Ca2HgO2Cl2 [C2/m]; r²SCAN; volume: 20.8 Å³/atom
Ba1 Eu1 Te3 Zn1 [Cmcm, No. 63]; r²SCAN+rVV10; volume: 34.0 Å³/atom
In1 P1 Sc2 [R-3m, No. 166]; r²SCAN; volume: 21.9 Å³/atom
In1 Mg2 Sn2 [Cmmm, No. 65]; r²SCAN; volume: 25.7 Å³/atom